Re2N (P63/mmc), r2SCAN structure by PBEsol + Boltzmann transport with a constant relaxation time (remark: the same calculation in r2SCAN missed its lab check on Hall coefficients for a constant mean free path) → low-field ordinary Hall constant at 295 K for a field applied along the a direction (positive if hole-like) -0.613 ×10⁻¹⁰ m³/C, initial slope dρ_H/dB of the ordinary Hall resistivity at 295 K for B ∥ c (negative if electron-like) -2.12 ×10⁻¹⁰ m³/C, directionally averaged low-field Hall coefficient R0 at T = 295 K -1.11 ×10⁻¹⁰ m³/C
diamond(100)(2×1) + 7.9 H/nm², adsorbed on the bare symmetric-dimer surface, A = 1.01 nm² per surface cell by r2SCAN+rVV10 (remark: r2SCAN+rVV10's magnetism here may be an artefact) → initial-state mean Bader charge of the surface carbon atoms that go on to bond 1 added H -0.04 e, mean net atomic charge (Bader) after modification, surface C with 1 added H neighbors 0.03 e, initial mean bond distance to back-bonded C neighbours, intact bonds, for surface C that takes up 1 added H 1.469 Å, mean bond distance from surface C carrying 1 added H to its back-bonded C neighbors, intact bonds, after modification 1.560 Å
IrF6 adsorbed on Si-precovered Ir(111) with 7.8 Si atoms per nm², lateral cell area: 1.03 nm² by r2SCAN+rVV10//rev-vdW-DF2 (remark: the same calculation in rev-vdW-DF2 missed its lab check on clean surfaces; the surface itself rearranges; an adsorbed state may be short-lived; it may split as it lands; it binds differently on the clean surface) → change in adsorption energy relative to the clean surface (positive = weaker binding) -2.22 eV
amorphous InGaZnO4 with a low mass density of 5.24 g cm⁻³, Zn atom (neighbours O at 1.86, 1.87 and 2.04 Å; nearest metal Zn at 3.18 Å; 3.69 Å from the defect) at interstitial H (charge +1; as a hydroxyl; nearest metals Zn at 2.4 Å, Zn at 2.4 Å, In at 2.7 Å, In at 2.7 Å and In at 2.7 Å) by HSE06 ΔSCF on r2SCAN geometries (remark: not checked against measurements; a learned potential made the glass; without the cell's charged background, about 0.2 eV higher per unit of positive charge) → Zn 2p BE shift vs. mean Zn BE of the defect-free film 0.39 eV
amorphous InGaZnO_x (In/Ga/Zn molar ratio 2/2/1), O atom (bonded to 1 In and 2 Ga; 3.41 Å from the defect) at interstitial H (charge +1; as a hydroxyl; nearest metals Ga at 2.4 Å, In at 2.5 Å, Ga at 2.7 Å, Ga at 2.8 Å and In at 3.2 Å) by r2SCAN (remark: such values missed their lab check; a learned potential made the glass; the sign means little, as η is near 1) → oxygen-17 quadrupolar coupling C_Q 4.05 MHz, η (EFG) 0.96
the reaction NH2* + O* → NH* + OH* on Al/Co-terminated CoAl(110) by harmonic transition-state theory on optB88-vdW//rev-vdW-DF2 (remark: the same calculation in rev-vdW-DF2 missed its lab check on barriers) → log10 of the backward rate constant in site⁻¹ s⁻¹ at 300 °C and unit coverages 6.5
gaseous Co(CO)(NO)(PH3)⁻, doublet, anion of: carbonyl(nitrosyl)(phosphine)cobalt by ωB97X-D3(BJ) → zero-point vibrational energy 1.135 eV
2×1-reconstructed Si(100) with both atoms of each dimer terminated by one H apiece, reaction Si-H* + MoO2Cl2 → Si-MoO2Cl* + HCl at a full inhibitor layer of butylphosphonic acid (bound by BuPO3H2 + H* → PC4H10O3* + H2; 5.1 per nm²), less one molecule per cell,, 1.18 nm² slab cell, gas phase at 10 Pa by transition-state theory on r2SCAN+rVV10 (remark: not checked against measurements; a higher saddle may lie on the way; from a constrained structure, not a true saddle; the true top may be higher; with estimated vibrations) → log10 of the attempt frequency for reaction from the adsorbed state in s⁻¹ at 400 °C 14.1, log10 of the first-order rate constant for reaction of the adsorbed species, in s⁻¹, at 400 °C -7.3
β-Si3N4(0001) with 6.0 surface NH2 and 6.0 surface NH species per square nanometre, reaction N-H* + SiMe3(NEt2) → N-SiMe3* + HNEt2 (first ligand exchange), lateral cell area of 1.50 nm² by HSE06-D3(BJ)//r2SCAN+rVV10 (remark: r2SCAN+rVV10 missed its lab check on barriers; a higher saddle may lie on the way; includes a rearrangement after desorption) → overall activation energy, largest rise from any state to a later one, with desorption included 1.80 eV
amorphous InGaZnO_x (In/Ga/Zn molar ratio 2/1/3), Zn atom (bonded to 5 O at 1.91 to 2.45 Å), quenched structure 2, no defects by LAK on r2SCAN geometries (remark: such values missed their lab check; a learned potential made the glass) → C_Q(⁶⁷Zn) -22.7 MHz
monoclinic HfO2 (P21/c), interstitial N next to interstitial N, charge +2, on the O site with 3 Hf at 2.04 to 2.14 Å, atom: Hf with 7 O at 2.00 to 2.24 Å and 2 N at 2.74 to 2.82 Å, 2.7 Å from the defect by r2SCAN ΔSCF (remark: such values missed their lab check, which had only other elements; the frozen core may make Hf's shifts 10 to 20% too large) → Hf 4f core-level binding energy shift from the defect-free crystal 0.66 eV, initial-state component of the hafnium 4f XPS chemical shift, referenced to the defect-free host 0.68 eV, core-hole screening component of the hafnium 4f XPS chemical shift vs. the defect-free crystal -0.02 eV
SiF-covered Mo(111), lateral cell area: 1.2 nm² by r2SCAN+rVV10//rev-vdW-DF2 → mean formation energy per adsorbate at 12.5 per nm², referenced to HF(g), SiH4(g) and H2(g) -2.56 eV
fourth intermediate in the aqueous cleavage of the Si-N bond of Si(NH2)F2-NH2 (a cluster model of silicon nitride) by acid hydrolysis with H3O⁺, 3 further explicit waters, etchant at 1 mol/L, associative path; at this point: adduct by B3LYP-D4/C-PCM → Si-N bond distance (bond to the leaving group) 1.898 Å, silicon–oxygen distance in the new bond 1.625 Å, ∠(new ligand–central atom–leaving group) 96 degrees
amorphous In-Ga oxide (In:Ga = 1:5), O atom (neighbours Ga at 1.84 Å (which has 4 O), Ga at 1.90 Å (5 O), Ga at 1.98 Å (6 O)), defect-free, quenched sample 1 by HSE06 ΔSCF on r2SCAN geometries (remark: not checked against measurements; a learned potential made the glass) → O 1s BE shift vs. mean O BE of the defect-free film -0.23 eV
zinc-blende GaAs (F-43m), N on As's site next to a vacancy of Ga, charge -1, spin 1, about Cs symmetry, nucleus: Ga with 4 As at 2.44 to 2.47 Å, 2.44 Å from the atom with the most spin, mean of 2 alike by HSE06 → Voronoi atomic spin population ρ 0.012 electrons, Ns↑ − Ns↓ in the atom's PAW sphere -0.003 electrons, p contribution to the site's PAW-sphere spin magnetisation 0.003 electrons, d-projected spin magnetization within the atom's PAW sphere 0.007 electrons
OH-terminated amorphous TiO2 (4.1 OH nm⁻²), HfCl4 adsorbed on a full inhibitor layer of pyridine (bound by pyridine + H* → C5H6N*; 1.4 per nm²), less one molecule per cell,, 1.46 nm² slab cell, gas phase at 10 Pa by transition-state theory on ωB97M-V//r2SCAN+rVV10 (remark: not checked against measurements; one patch of a glass that a learned potential made; with estimated vibrations) → log10 of the equilibrium fractional coverage by the intact molecule at 250 °C, ignoring reactions 0.0
TaMo2B2 (P4/mbm), r2SCAN structure by HSE06 + Boltzmann transport with a constant mean free path (remark: the same calculation in r2SCAN missed its lab check) → low-field ordinary Hall constant at 295 K for a field applied along the a direction (positive if hole-like) -1.91 ×10⁻¹⁰ m³/C, initial slope dρ_H/dB of the ordinary Hall resistivity at 295 K for B ∥ c (negative if electron-like) -2.64 ×10⁻¹⁰ m³/C, directionally averaged low-field Hall coefficient R0 at T = 295 K -2.15 ×10⁻¹⁰ m³/C
gas-phase dipolar dissociation e⁻ + IrBr(CO) → IrBr⁻ + CO⁺ + e⁻ by CCSD(T)//ωB97X-D3(BJ) (remark: not checked against measurements; a ground state's spin is unsure) → thermodynamic threshold (T = 0 K) 14.42 eV
free pair of neutral zirconium and platinum atoms, lowest electronic state obtained, classical binary collision, repulsive part of the potential only, platinum on zirconium at rest, incident energy in the lab frame by scalar-relativistic r2SCAN (remark: not checked against measurements) → stopping cross section due to elastic nuclear collisions at 314 eV 670 eV Å², stopping cross section due to elastic nuclear collisions at 942 eV 1360 eV Å², stopping cross section due to elastic nuclear collisions at 3139 eV 2680 eV Å², stopping cross section due to elastic nuclear collisions at 9416 eV 4470 eV Å²
AlNi (Pm-3m, cubic), V_Ni–P complex, 8 Al and 6 Ni around the P atom, energy to form the vacancy counted, P2 gas as the P source, removed Ni placed in a pure Ni reservoir by PBEsol on rescaled r2SCAN geometries (remark: not checked against measurements) → E_sol (no ZPE) 0.82 eV, energy of dissolution (r2SCAN ZPVE included) 0.84 eV
gas-phase dissociative ionization e⁻ + Co(CO)2(NO)(CNMe) → Co(CO)(NO)(CNMe)⁺ + CO + 2 e⁻, CNMe: methyl isocyanide by ωB97M-V//ωB97X-D3(BJ) (remark: not checked against measurements; far from the other functionals; spin-contaminated) → thermodynamic threshold (T = 0 K) 7.53 eV
free pair of neutral scandium and thallium atoms, lowest-lying state found, unrestricted orbitals by scalar-relativistic ωB97M-V (remark: unlike r2SCAN's) → twice the total spin projection (2S_z) at 0.9 Å 2, twice the total spin projection (2S_z) at 1.2 Å 2, twice the total spin projection (2S_z) at 1.3 Å 2, twice the total spin projection (2S_z) at 1.6 Å 2
RuSi (Pm-3m), F on Si's site by LAK + defect scattering theory (remark: not checked against measurements; may not be converged with the cell's size) → specific residual resistivity (dilute limit) 15.5 μΩ cm per at.%
the reaction CCHCHCHCC* → CHCHCHC* + C2* on Al-terminated Al3Ti(110) by harmonic transition-state theory on optB88-vdW//rev-vdW-DF2 (remark: the same calculation in rev-vdW-DF2 missed its lab check on barriers; the barrier may be too low, as DFT didn't follow the whole path) → log₁₀ of the forward rate constant kf (s⁻¹) at 200 °C 3.6, log₁₀ of the forward rate constant kf (s⁻¹) at 300 °C 5.3, log₁₀ of the forward rate constant kf (s⁻¹) at 400 °C 6.6, log10 of the backward rate constant in site⁻¹ s⁻¹ at 300 °C and unit coverages 3.6